First-principles data

At the r²SCAN ΔSCF on HSE06 geometries level, an O atom (bonded to 1 Ga at 1.74 Å and 1 Zn at 1.81 Å with an angle of 123°; 4.0 Å from the defect's centre; 0.8 Å into the amorphous InGa3Zn2O8 from the interface) at N on O's site with added H (charge +6; 1.6 Å into the amorphous InGa3Zn2O8 from the interface) in a stack of Al2O3 on InGa3Zn2O8 (both amorphous) (remark: atoms' shifts narrowly missed their lab check; one small model of the interface; includes a wider rearrangement of the stack; an unsure alignment) shows an O 1s chemical shift from the average binding energy in the bulk-like region of the amorphous InGa3Zn2O8 in the absence of the defect of -0.03 eV.